DFT results

gaseous Hf(OSiMe3)4
functional: PBE0-D3(BJ)
R(Hf-O), central atom-ligand: 1.929 Å
IAO atomic charge at the Hf center: 1.63 e
net Bader charge on the Hf center: 2.70 e

Pca2_1 Hf0.5Zr0.5O2:(Gd,Sc) with 3.12% Gd and 3.12% Sc on the cation sublattice and 1.56% charge-compensating V_O on the O sublattice, unstressed, disorder represented by a single Hf15Zr15GdScO63 quasirandom cell
functional: DFT (LDA)
remark: not checked against measurements
unit-cell dimension a: 5.197 Å
unit-cell edge b: 5.004 Å
unit-cell dimension along the c axis: 5.034 Å

a-InGaZnO (In:Ga:Zn = 4:2:3), In atom (bonded to 6 O; 3.13 Å from the defect) at interstitial H (charge -1; as a hydroxyl; nearest metals Zn at 2.3 Å, Zn at 2.3 Å, Zn at 2.5 Å, In at 2.7 Å and In at 3.1 Å)
functional: DFT-r2SCAN
remark: such values missed their lab check, which had only other elements; a learned potential made the glass; it may ionize in a larger cell; metals trap two of the electrons, and in HSE06 such forms are almost never as stable as charge +1
¹¹⁵In quadrupolar coupling constant C_Q: 217 MHz
asymmetry parameter of the nuclear quadrupole interaction: 0.29

Ru(0001) (clean surface), bis(ethylcyclopentadienyl)ruthenium adsorbed on a full inhibitor layer of N,N-dimethylaniline (bound by PhNMe2 → C8H10N* + ½ H2; 1.9 per nm²), supercell area of 1.57 nm²
functional: r²SCAN+rVV10
remark: not checked against measurements
adsorption energy for molecular (undissociated) adsorption, negative if favorable: -0.89 eV

Pbcn Hf0.5Zr0.5O2 (001) slab in vacuum (2 cation layers), pristine surface, alternating planes of hafnium and zirconium, indexed using lattice parameters 5.0, 5.7 and 5.2 Å
functional: LDA on r²SCAN+rVV10 geometries
remark: not checked against measurements
energy of the uncleaved crystal above the bulk monoclinic phase (space group P21/c): 194.3 meV per cation

iridium(IV) oxide (IrO2) (P42/mnm), W hopping between interstitial positions
functional: DFT-r2SCAN
QTAIM charge of W in the ground-state configuration: 2.70 e
local magnetic moment on W in the most stable configuration: 0.0 μB
relaxation volume in the lowest-energy state: 16.5 Å^3
shortest W-O distance in the lowest-energy state: 1.89 Å
shortest W-Ir distance in the lowest-energy state: 2.40 Å

surface step MoO2Cl2* + Si* ⟶ MoO2Cl* + SiCl* on Mo3Si(110) terminated by Si
functional: harmonic transition-state theory on optB88-vdW//rev-vdW-DF2
remark: the same calculation in rev-vdW-DF2 missed its lab check on barriers; the barrier may be too low, as DFT didn't follow the whole path
log10(kf/s⁻¹) at 200 °C, per site at unit coverages: 3.7
log10(kf/s⁻¹) at 300 °C, per site at unit coverages: 5.3
log10(kf/s⁻¹) at 400 °C, per site at unit coverages: 6.4
log10 kb (s⁻¹ per site, unit coverages) at 300 °C: 4.2

amorphous Si3N4 with 4.3 NH2 and 4.3 NH per nm², tetrakis(ethylmethylamido)hafnium adsorbed, 2.33 nm² cell
functional: r²SCAN+rVV10
remark: one patch of a glass that a learned potential made; the slab has a lower form
Δμ per cell on adsorption (positive for positive end outward): -0.74 e Å
ZPVE contribution to the adsorption energy: 0.07 eV
harmonic entropy change of adsorption, ΔS_ads(250 °C, 1 bar): -258 J/(mol K)

amorphous In-Zn oxide (In:Zn = 1:3), O atom (bonded to 1 In and 3 Zn; to 4 Zn without the defect; 2.57 Å from the defect) at an O vacancy (charge +2; the missing O was bonded to 1 In and 3 Zn; nearest metals Zn at 1.7 Å, In at 2.0 Å, Zn at 2.6 Å, Zn at 3.1 Å and Zn at 3.2 Å)
functional: DFT-r2SCAN
remark: such values missed their lab check; a learned potential made the glass; the sign means little, as η is near 1
¹⁷O C_Q: 2.62 MHz
asymmetry parameter of the nuclear quadrupole interaction: 0.98

tetragonal lead(II) titanate, Cl_O defect, site 1b, first coordination shell 1 × Ti, average site–Ti distance 1.76 Å
functional: r²SCAN with HSE06 band edges + a polaron self-interaction correction
remark: this method missed its lab check on levels
zero-phonon line (ZPL) for hole capture at q = 0: 2.58 eV
structural relaxation energy after a defect of charge 0 captures a hole: 0.69 eV
average vibrational quantum for hole capture by a center of charge 0: 84 meV
lower-bound estimate of the Huang–Rhys parameter S for hole trapping in charge state 0: 8.2
ΔEb (classical, nonradiative hole capture, q = 0): 1.30 eV
PL band width W(300 K) for hole capture by the 0 state: 0.59 eV

amorphous InGaZnO4, O atom (neighbours Ga at 1.91 Å (which has 4 O), In at 2.21 Å (4 O), In at 2.33 Å (6 O), In at 2.42 Å (6 O); 1.95 Å from the defect) at an O vacancy (charge +2; the missing O was bonded to 3 In and 1 Zn; nearest metals In at 2.2 Å, Zn at 2.3 Å, In at 2.4 Å, In at 2.6 Å and Ga at 3.1 Å)
functional: r²SCAN with a full core hole
remark: such values missed their lab check; a learned potential made the glass
O K-edge NEXAFS onset shift referenced to the same atom without the defect: -0.01 eV
O K-edge absorption centroid shift relative to the same atom without the defect: -0.38 eV

gaseous CoOF2, name: difluorooxocobalt
functional: PBE0-D3(BJ)//ωB97X-D3(BJ)
remark: not checked against measurements; lacks the spin-orbit correction
adiabatic IE: 11.76 eV

wurtzite GaN alloyed with Gd at 33.3% of the cation sites, (0001) layer biaxially strained by -3%, one Ga32Gd16N48 quasirandom cell, no configurational averaging
functional: DFT-r2SCAN
remark: the same calculation in r2SCAN+rVV10 missed its lab check
optical dielectric constant normal to the c-axis: 6.20
ε∞ parallel to c: 6.31

(001)-oriented monoclinic HfO2 on amorphous SiO2, Si atom (bonded to 4 O at 1.61 to 1.68 Å; 3.3 Å from the defect's centre; 0.6 Å into the amorphous SiO2 from the interface) at an O vacancy with added 2 H (charge +4; 0.9 Å into the amorphous SiO2 from the interface) in a stack
functional: DFT-HSE06
remark: one small model of the interface; includes a wider rearrangement of the stack; atoms move off their sites; the passivant doesn't stay bonded at the defect; the defect has rebonded away from its first site
net charge on Si from ground-state IAO population analysis: 1.78 e

AlMeCl2 adsorbed on bare Mo(110), coverage 0.89 per nm², reacted: split into AlCH3 (on Mo) and 2 × Cl (on Mo), 2 Al-Cl bonds opened
functional: r²SCAN+rVV10
remark: this method missed its lab check; counts from the monomer, though the vapour can be largely dimers; other products may be lower
energy change on reactive adsorption of the gas-phase molecule (negative if exothermic): -3.77 eV

OH/H-terminated Ge(100)-(2×1), one OH and one H per dimer, with the OH groups all on one side of the row, etch step (*Ge)2(*GeH)Ge(OH) + HF(g) + H2O(g) → (*Ge)2(*GeH)GeF + H2O(g) + H2O(g) (HF replacing OH, with H2O as the proton's relay), at a site where one Ge atom starts bonded to O at 1.80, Ge at 2.44, Ge at 2.45, Ge at 2.51 Å, 1.28 nm² cell
functional: transition-state theory on ωB97M-V//r²SCAN+rVV10
remark: r2SCAN+rVV10 missed its lab check on barriers; the products lie above the transition state
log10 k (k in s⁻¹) at 25 °C, starting from the adsorbed state: 2.8
log10 k (k in s⁻¹) at 250 °C, starting from the adsorbed state: 6.9
log10 k (k in s⁻¹) at 600 °C, starting from the adsorbed state: 9.0

Mg-doped zincblende GaN (6.25% cation substitution) with charge-compensating vacancies on 2.08% of the N sites, unstressed, disorder represented by a single Ga45Mg3N47 quasirandom cell
functional: HSE06 on r²SCAN+rVV10 geometries
remark: not checked against measurements
energy relative to the wurtzite-type (B4) structure: 19.7 meV per formula unit

a-InGaZnO (In:Ga:Zn = 1:1:2), Zn atom (bonded to 4 O at 1.94 to 2.03 Å), pristine, quenched model 2
functional: r²SCAN with semicore states
remark: such values missed their lab check; a learned potential made the glass
QCC C_Q for Zn-67: 23.5 MHz

Al_Zr in a-Ni50Zr50, mean value over the sites sampled
functional: RPBE on r²SCAN geometries
remark: not checked against measurements; a learned potential made the glass; some hops differ from the host atom's; only 2 sites gave a value; sites were chosen for an easy hop of the host's atom
dopant–vacancy pair binding energy, adjacent Zr vacancy, positive if attractive: -0.07 eV

bare Ir(111) slab, Zr atom (bonded to 4 N, and to 2 Ir of the surface) of intact adsorbed Zr(NMe2)4, surface coverage 0.98 nm⁻²
functional: r²SCAN on r²SCAN+rVV10 geometries
Bader charge on Zr in the ground state: 2.27 e
Bader atomic charge q(Zr) in the core-hole final state, hole charge counted: 2.09 e
gain in QTAIM electron population of the adsorbate due to the core hole (exaggerates the charge transfer): 0.91

P21/c monoclinic phase of ZrO2 with Mg dopants at 3.12% of cation sites and charge-neutralizing O vacancies at 1.56% of sites, epitaxially strained to the (001) plane of the polar phase at -3% biaxial strain, in its own lowest-energy orientation, single Zr31MgO63 SQS
functional: r²SCAN+rVV10
remark: not checked against measurements
ΔE vs. polar Pca21 film: -22.3 meV per formula unit

wurtzite AlN with Ca on 6.25% of the cation sites and compensating vacancies on 2.08% of the N sites, stress-free, one quasi-random Al45Ca3N47 cell
functional: DFT (LDA)
clamped static relative permittivity perpendicular to the c axis: 8.72
κ33 (static, fixed strain): 11.44

gold dialuminide (AuAl2) (Fm-3m), fluorite, sheared on the (001) plane in the [100] direction, all other stresses relaxed to zero
functional: DFT-r2SCAN
remark: the structure may change to another form before the highest stress
change in volume when sheared to 14.9% strain: -0.9 %
change in volume when sheared to 15.8% strain: -1.0 %
change in volume when sheared to 17.5% strain: -1.4 %
change in volume when sheared to 21% strain: -2.2 %
change in volume when sheared to 23.2% strain: -2.7 %
change in volume when sheared to 24.5% strain: -2.9 %

gas-phase reaction In(tBu)3 → InH(tBu)2 + Me2C=CH2
functional: ωB97M-V//PBE0-D3(BJ)
remark: not checked against measurements
ΔH_rxn at 298 K: 69.5 kJ mol⁻¹
free energy change ΔG for the reaction at 298 K, 1 bar: 12 kJ mol⁻¹
free energy change ΔG for the reaction at 500 K, 1 bar: -29 kJ mol⁻¹
free energy change ΔG for the reaction at 700 K, 1 bar: -69 kJ mol⁻¹

H-terminated Si(100)-(2×1), one H per surface dimer atom, reaction Si-H* + SiH3(NSi2H6) → Si-SiH3* + disilazane, supercell area of 1.18 nm²
functional: rev-vdW-DF2//r²SCAN+rVV10
remark: r2SCAN+rVV10 missed its lab check on barriers
activation barrier from the adsorbed state: 1.53 eV
ΔE‡ relative to the separated reactants: 1.09 eV

gaseous CoF2Cl, name: chlorodifluorocobalt
functional: B2GP-PLYP-D3(BJ)//ωB97X-D3(BJ)
remark: not checked against measurements; an electronic state is unsure
vertical EA: 3.80 eV

oxygen vacancy (V_O) in amorphous indium gallium oxide with In:Ga = 1:5, independent structural model 7 with 180 atoms
functional: HSE06 (relaxed in HSE06)
remark: a learned potential made the glass; not checked against measurements; the RPA puts such levels lower in energy
+2/0 transition level depth below the conduction band edge, from the global-minimum site of each charge state: 0.05 eV

Sr-Si co-doped wurtzite AlN with 8.33% Sr and 8.33% Si on the cation sites, unstressed, disorder represented by a single Al40Sr4Si4N48 quasirandom cell
functional: DFT (LDA)
√(C33^D/ρ): 9.90 km/s

subsurface O interstitial at the Si-terminated CoSi2(111) surface, 2 O* per cell, areal density 4.0 nm⁻², weakest-binding one moved to its minimum-energy site 2.58–5.16 Å under the surface, other O* staying adsorbed
functional: rev-vdW-DF2
remark: a whole plane shifted sideways, so it may depend on the slab's size
Δr_max of the host atoms (due to all O in the cell): 0.59 Å
host-lattice strain energy per cell due to all O atoms: 2.32 eV

m-hafnium(IV) oxide, O_i defect, spin state with total moment 0 μB for defect charge 0 and 1 μB for defect charge -1
functional: DFT-r2SCAN
remark: a lower electronic state was found; one charge is never the lowest (negative U); one vibration describes it poorly; the host also self-traps holes; from an extrapolated curve; such barriers missed their lab check, and real ones can be far lower
Marcus-theory energy barrier to hole capture, initial charge -1: 0.07 eV

OH⁻-induced splitting of the Hf–O bond in a water-solvated hafnium silicate cluster (HfF3-OSi(OH)3), with 3 extra water molecules treated explicitly, 1 mol L⁻¹ etchant, via hydrolysis
functional: r²SCAN-D4/SMD//B3LYP-D4
remark: this method missed its lab check; the change with temperature is unreliable; rough, as its top isn't a saddle; the metal has fewer neighbors than in many solids, so may react far more easily than its film; the metal may hold too few waters; ωB97M-V's barriers on metals are below measured ones; forms with a further bridge, which can be much lower, were left out
log10 k (Eyring, per bond, k in s⁻¹, 80 °C, 1 M etchant): 5.4

Si2N2O glass, reaction Si-O + NH3 → Si-NH2 + H-O of one molecule with one Si-O bond, one representative site, d(Si–O) = 1.64 Å, ∠Si–O–Si = 114°, attacked Si bound to 1 O + 3 N, leaving O to 2 Si
functional: PBE0-D3(BJ) on r²SCAN+rVV10 geometries
remark: barely checked against measurements; a learned potential made the glass; other bonds change too; probably about 0.2 eV too low, to judge by coupled cluster on molecules; includes the molecule's move from another atom, where it may react more easily; the attacked bond doesn't fully break
activation energy Ea from the lowest-energy pre-reaction state at the bond: 2.54 eV